Calculated properties

[r²SCAN+rVV10] ZrSe2S (space group P21/m): magnetic moment per atom = 0.00 μB per atom